DFT results

At the PBE level, ordered Cd0.2Zn0.8S0.2Se0.8 in Imm2 shows a m_h* (harmonic average over directions) of 0.232 m_e.
At the optB88-vdW level, RbBiZr2O6 in P4/mmm (remark: doubtful) shows a m_h* (harmonic average over directions) of 1.875 m_e.
At the LDA level, bismuth selenobromide in Pnma (remark: doubtful) shows a m_h* (harmonic average over directions) of 0.595 m_e.
At the PBEsol level, HfSnGe4Si2O16 in C2/m (shear strain of +3% between the [001] and [010] directions) shows a m_h* (harmonic average over directions) of 1.495 m_e, a total energy per atom referenced to zero strain of 3.441 meV atom⁻¹ and a shearing stress (τ) of 3.769 GPa.
At the AM05+U level, CuAlTi2O6 in R3 (ε_biax = -2.25% in the (0001) plane) (remark: doubtful) shows a m_h* (harmonic average over directions) of 4.617 m_e.
According to WC, barium magnesium niobate in P-3m1 (5 GPa) has a m_h* (harmonic average over directions) of 1.181 m_e.
At the PBEsol level, Al3As2Sb in Cm (ε_biax = +2% in the (001) plane) shows a m_h* (harmonic average over directions) of 0.201 m_e, a total energy per atom referenced to zero strain of 6.692 meV atom⁻¹ and an average in-plane stress (σ_xx + σ_yy)/2 (tensile > 0) of 2.141 GPa.
According to AM05, ordered Hf0.75Zr0.25O2 in P-4m2 (ε_biax = -1.6% in the (100) plane) (remark: doubtful) has a m_h* (harmonic average over directions) of 1.101 m_e.
According to PBE, Au2PbS3 in Cc ([010] axis strained uniaxially by +1%) has a m_h* (harmonic average over directions) of 0.379 m_e.
According to LDA, α-Sr3P2O8 in R-3m (+1.6% biaxial strain in the (0001) plane, other dimensions held) has a m_h* (harmonic average over directions) of 1.922 m_e, a total energy per atom referenced to zero strain of 3.955 meV atom⁻¹ and an average in-plane stress (σ_xx + σ_yy)/2 (tensile > 0) of 3.576 GPa.
According to r2SCAN, W3MoS8 in P-6m2 has a m_h* (harmonic average over directions) of 0.709 m_e.
According to MS2, CuBiF4 in R-3m (remark: doubtful) has a m_h* (harmonic average over directions) of 6.232 m_e.
According to PBE, ordered Ti1.5Hf1.5N4 in Imm2 has a m_h* (harmonic average over directions) of 0.718 m_e.
When TiO2 (anatase, I41/amd) is measured, the hole mass is 0.8 m_e (298 K). At the SCAN level, titanium dioxide(B) in C2/m shows a m_h* (harmonic average over directions) of 3.762 m_e.
According to PBE, Li2ZrTeO6 in R3 (remark: doubtful) has a m_h* (harmonic average over directions) of 2.461 m_e.
According to PBEsol, LaBi2FeO6 in R3 (20 GPa) (remark: doubtful) has a m_h* (harmonic average over directions) of 2.165 m_e.
According to mBJ, ordered MgSe0.75Te0.25 in P3m1 has a m_h* (harmonic average over directions) of 0.634 m_e.
At the PBEsol level, ZrGeSi2O8 in C2/m (ε_biax = +0.8% in the (001) plane) shows a m_h* (harmonic average over directions) of 1.498 m_e, a total energy per atom referenced to zero strain of 1.445 meV atom⁻¹ and an average in-plane stress (σ_xx + σ_yy)/2 (tensile > 0) of 3.164 GPa.
At the mBJ+SOC level, ordered Sn0.25Si0.75C in P-43m (ε_biax = -0.5% in the (111) plane) shows a m_h* (harmonic average over directions) of 0.683 m_e.
At the PBEsol level, SiO2 in C2/c (-4.5% uniaxial strain along [010], other dimensions held) (remark: doubtful) shows a m_h* (harmonic average over directions) of 3.665 m_e.
At the rev-vdW-DF2 level, Cs2AgYF6 in Fm-3m (in the Cs2NaYF6 lattice) (remark: doubtful) shows a m_h* (harmonic average over directions) of 2.061 m_e.
According to PBE, ordered Zn0.25Cd0.75Se in P-43m has a m_h* (harmonic average over directions) of 0.163 m_e, a VRH shear modulus G of 17.60 GPa, an E_VRH of 47.03 GPa, a c11 of 62.07 GPa and a c12 of 40.79 GPa.
At the PBEsol level, CSiO4 in F-43m (remark: doubtful) shows a m_h* (harmonic average over directions) of 1.414 m_e.
According to PBE+D3(BJ), ordered MoS1.25Se0.75 in Pm (ε_biax = -1.6% in the (001) plane) has a m_h* (harmonic average over directions) of 0.922 m_e, a total energy per atom referenced to zero strain of 8.022 meV atom⁻¹ and an average in-plane stress (σ_xx + σ_yy)/2 (tensile > 0) of -4.330 GPa.